{"compound": "Ba2GaTaO6", "space_group": "P4/mmm", "system": "+1.2% biaxial strain in the (100) plane", "method": "PBE+rVV10L", "strain energy per atom [meV per atom]": 2.977, "⟨σ_∥⟩ (tension positive) [GPa]": 3.173}
{"compound": "ZrNbN2", "space_group": "P4/mmm", "system": "+0.5% biaxial strain in the (001) plane", "method": "MACE-MPA-0 (machine-learned potential)", "strain energy per atom [meV per atom]": 1.034, "⟨σ_∥⟩ (tension positive) [GPa]": 2.806}
{"compound": "ordered In0.5Al0.5N", "space_group": "P3m1", "system": "-4.5% uniaxial strain along [0001]", "method": "DFT (PBEsol)", "strain energy per atom [meV per atom]": 22.58, "stress along the uniaxial loading direction (positive for tension) [GPa]": -11.70}
{"compound": "VMo3Ge4Si4", "space_group": "Imm2", "system": "-1.2% biaxial strain in the (001) plane", "method": "SevenNet-0 (machine-learned potential)", "strain energy per atom [meV per atom]": 3.610, "⟨σ_∥⟩ (tension positive) [GPa]": -3.373}
{"compound": "Pb4Sn3S5Se2", "space_group": "R3m", "system": "-1% biaxial strain in the (0001) plane", "method": "DFT (PBE)", "strain energy per atom [meV per atom]": 1.362, "⟨σ_∥⟩ (tension positive) [GPa]": -0.788}
{"compound": "sphalerite-type CdTe", "system": "+0.5% uniaxial strain along [111]", "method": "DFT (PBE)", "strain energy per atom [meV per atom]": 0.135, "stress along the uniaxial loading direction (positive for tension) [GPa]": 0.232}
{"compound": "Mg2AsI", "space_group": "R3m", "system": "+3% biaxial strain in the (0001) plane", "method": "DFT (PBEsol)", "strain energy per atom [meV per atom]": 13.03, "⟨σ_∥⟩ (tension positive) [GPa]": 2.127}
{"compound": "TiHfCN", "space_group": "Pm", "system": "+0.8% uniaxial strain along [001]", "method": "MACE-MPA-0 (machine-learned potential)", "strain energy per atom [meV per atom]": 0.977, "stress along the uniaxial loading direction (positive for tension) [GPa]": 3.515}
{"compound": "ordered Mg0.75Zn0.25O", "space_group": "R3m", "system": "+1% biaxial strain in the (0001) plane", "method": "DFT (PBE)", "strain energy per atom [meV per atom]": 1.987, "⟨σ_∥⟩ (tension positive) [GPa]": 3.481}
{"compound": "Pd3Nb2Se8", "space_group": "Pbam", "system": "-2.4% biaxial strain in the (010) plane", "method": "MACE-MPA-0+D3(BJ) (machine-learned potential)", "strain energy per atom [meV per atom]": 6.854, "⟨σ_∥⟩ (tension positive) [GPa]": -2.076}
{"compound": "MgTe3", "space_group": "P-421m", "system": "-1% biaxial strain in the (001) plane", "method": "DFT (PBEsol)", "strain energy per atom [meV per atom]": 1.969, "⟨σ_∥⟩ (tension positive) [GPa]": -0.966}
{"compound": "HfFeGe", "space_group": "P-62m", "system": "-3% biaxial strain in the (10-10) plane", "method": "DFT (PBEsol)", "remark": "doubtful", "strain energy per atom [meV per atom]": 27.59}
{"compound": "ordered Ga0.75Al0.25N", "space_group": "P3m1", "system": "+0.5% biaxial strain in the (0001) plane", "method": "GFN1-xTB (tight binding)", "strain energy per atom [meV per atom]": 0.422, "⟨σ_∥⟩ (tension positive) [GPa]": 1.044}
{"compound": "NaLiCu2Se2", "space_group": "P4mm", "system": "-3% uniaxial strain along [001]", "method": "PW91", "strain energy per atom [meV per atom]": 0.895, "stress along the uniaxial loading direction (positive for tension) [GPa]": -0.506}
{"compound": "Hf3NbO8", "space_group": "P-4m2", "system": "+1.6% biaxial strain in the (110) plane", "method": "PET-MAD-S 1.6 (machine-learned potential)", "strain energy per atom [meV per atom]": 6.997, "⟨σ_∥⟩ (tension positive) [GPa]": 6.268}
{"compound": "ordered W0.5Mo0.5N", "space_group": "P3m1", "system": "+1.2% uniaxial strain along [11-20]", "method": "PET-OMAD-S (machine-learned potential)", "strain energy per atom [meV per atom]": 1.783, "stress along the uniaxial loading direction (positive for tension) [GPa]": 4.816}
{"compound": "Ge3Sc2Se3Te3", "space_group": "C2/m", "system": "+0.8% uniaxial strain along [001]", "method": "PET-OMat-S (machine-learned potential)", "strain energy per atom [meV per atom]": 0.318, "stress along the uniaxial loading direction (positive for tension) [GPa]": 0.492}
{"compound": "ThSbTe", "space_group": "P4/nmm", "system": "+1.5% biaxial strain in the (001) plane", "method": "MACE-MPA-0 (machine-learned potential)", "strain energy per atom [meV per atom]": 5.940, "⟨σ_∥⟩ (tension positive) [GPa]": 2.080}
{"compound": "W2MoSi6", "space_group": "C222", "system": "-1.5% uniaxial strain along [001]", "method": "WC", "remark": "doubtful: it includes the strain energy of another functional's geometry", "strain energy per atom [meV per atom]": 3.641}
{"compound": "ordered Mg0.875Zn0.125O", "space_group": "P2/m", "system": "+2.4% shear strain between [100] and [010]", "method": "PET-OMat-S (machine-learned potential)", "strain energy per atom [meV per atom]": 1.974, "shear component of the stress tensor [GPa]": 2.734}
{"compound": "ReTaAs3", "space_group": "Cm", "system": "+1% biaxial strain in the (100) plane", "method": "SevenNet-l3i5 (machine-learned potential)", "strain energy per atom [meV per atom]": 2.152, "⟨σ_∥⟩ (tension positive) [GPa]": 1.886}
{"compound": "delta′-Ti2N", "system": "-1% biaxial strain in the (100) plane", "method": "GFN1-xTB (tight binding)", "strain energy per atom [meV per atom]": 0.920, "⟨σ_∥⟩ (tension positive) [GPa]": -1.754}
{"compound": "ordered Sn1.5Si1.5N4", "space_group": "Pm", "system": "+1.2% biaxial strain in the (010) plane", "method": "PET-OMat-S (machine-learned potential)", "strain energy per atom [meV per atom]": 4.042, "⟨σ_∥⟩ (tension positive) [GPa]": 3.924}
{"compound": "HfNbSe4", "system": "sheet, +1% uniaxial strain in its plane, at right angles to a shortest lattice vector, other dimensions held", "method": "WC", "strain energy per atom [meV per atom]": 0.950, "uniaxial membrane stress (negative in compression) [N/m]": 0.769}
{"compound": "WRuIr2O8", "space_group": "Cmmm", "system": "+1% biaxial strain in the (010) plane", "method": "DFT (PBE)", "remark": "doubtful", "strain energy per atom [meV per atom]": 4.064}
{"compound": "NiPt", "space_group": "P2", "system": "-1.6% uniaxial strain along [001]", "method": "MACE-MPA-0 (machine-learned potential)", "strain energy per atom [meV per atom]": 2.409, "stress along the uniaxial loading direction (positive for tension) [GPa]": -3.533}
{"compound": "Mo2C", "space_group": "Pbcn", "system": "+1% biaxial strain in the (001) plane", "method": "MACE-MPA-0 (machine-learned potential)", "strain energy per atom [meV per atom]": 3.574, "⟨σ_∥⟩ (tension positive) [GPa]": 4.581}
{"compound": "Li2TaNbO6", "space_group": "R-3", "system": "-0.75% uniaxial strain along [0001]", "method": "SevenNet-l3i5 (machine-learned potential)", "strain energy per atom [meV per atom]": 0.349, "stress along the uniaxial loading direction (positive for tension) [GPa]": -1.347}
{"compound": "Ni2CuAl3", "space_group": "P4mm", "system": "+1.6% uniaxial strain along [001]", "method": "MACE-MPA-0 (machine-learned potential)", "strain energy per atom [meV per atom]": 1.161, "stress along the uniaxial loading direction (positive for tension) [GPa]": 1.780}
{"compound": "zuktamrurite (FeP2)", "system": "+4.5% biaxial strain in the (001) plane, other dimensions held", "method": "MACE-MPA-0 (machine-learned potential)", "strain energy per atom [meV per atom]": 74.28, "⟨σ_∥⟩ (tension positive) [GPa]": 18.66}
{"compound": "cubic CsPbF3", "space_group": "Pm-3m", "system": "-1.5% biaxial strain in the (001) plane", "method": "DFT (PBEsol)", "strain energy per atom [meV per atom]": 2.884, "⟨σ_∥⟩ (tension positive) [GPa]": -1.843}
{"compound": "ScGaAl2N4", "space_group": "Cm", "system": "+2.4% biaxial strain in the (010) plane", "method": "DFT (PBEsol)", "strain energy per atom [meV per atom]": 13.74, "⟨σ_∥⟩ (tension positive) [GPa]": 7.766}